DFT results

At the DFT (LDA) level, HfO2:S in the polar Pca21 orthorhombic phase, 6.25% anion-site substitution (σ = 0, Hf32O60S4 supercell) (remark: not checked against measurements) shows a polycrystalline bulk modulus in the Hill approximation of 220 GPa and a polycrystalline shear modulus in the Hill approximation of 93 GPa.
According to DFT (r2SCAN), polar orthorhombic (Pca21) ZrO2 with Y on 6.25% of the cation sites and Mo on 3.12% of the cation sites (stress-free, one quasi-random Zr29Y2MoO64 cell) (remark: not checked against measurements) has a polycrystalline bulk modulus in the Hill approximation of 174 GPa and a polycrystalline shear modulus in the Hill approximation of 98 GPa.
At the r2SCAN+rVV10 level, the tetragonal (P42/nmc) phase of ZrO2 doped with Pr on 18.8% of cation sites, with 4.69% of the O sites vacant for charge compensation (0 GPa, Zr26Pr6O61 quasirandom supercell, single configuration) (remark: not checked against measurements; the tetragonal cell is distorted, and is tetragonal only on average; nearer to cubic than to tetragonal) shows a polycrystalline bulk modulus in the Hill approximation of 191 GPa and a polycrystalline shear modulus in the Hill approximation of 79 GPa.
According to hybrid DFT (HSE06), polar orthorhombic (Pca21) HfO2 with Ba on 6.25% of the cation sites and Nb on 12.5% of the cation sites (stress-free, one quasi-random Hf26Nb4Ba2O64 cell) (remark: not checked against measurements) has a polycrystalline bulk modulus in the Hill approximation of 148 GPa and a polycrystalline shear modulus in the Hill approximation of 92 GPa.
At the DFT-PBEsol level, polar orthorhombic (Pca21) Hf0.5Zr0.5O2 with Ca on 3.12% of the cation sites and Ta on 6.25% of the cation sites (stress-free, one quasi-random Zr15Hf14Ta2CaO64 cell) (remark: not checked against measurements) shows a polycrystalline bulk modulus in the Hill approximation of 209 GPa and a polycrystalline shear modulus in the Hill approximation of 106 GPa.
At the hybrid DFT (HSE06) level, cation-codoped polar orthorhombic Hf0.5Zr0.5O2 containing Sr (3.12% of cation sites) and Ta (6.25% of cation sites) (0 GPa, Zr15Hf14Ta2SrO64 quasirandom supercell, single configuration) (remark: not checked against measurements) shows a polycrystalline bulk modulus in the Hill approximation of 204 GPa and a polycrystalline shear modulus in the Hill approximation of 109 GPa.
At the r2SCAN+rVV10 level, polar orthorhombic (Pca21) HfO2 with Ba on 3.12% of the cation sites and Mo on 3.12% of the cation sites (stress-free, one quasi-random Hf30BaMoO64 cell) (remark: not checked against measurements; uncertain, as one strain is very soft) shows a polycrystalline bulk modulus in the Hill approximation of 198 GPa and a polycrystalline shear modulus in the Hill approximation of 107 GPa.
At the DFT-PBEsol level, polar orthorhombic (Pca21) ZrO2 with Y on 6.25% of the cation sites and V on 6.25% of the cation sites (stress-free, one quasi-random Zr28Y2V2O64 cell) (remark: not checked against measurements; uncertain, as one strain is very soft) shows a polycrystalline bulk modulus in the Hill approximation of 182 GPa and a polycrystalline shear modulus in the Hill approximation of 79 GPa.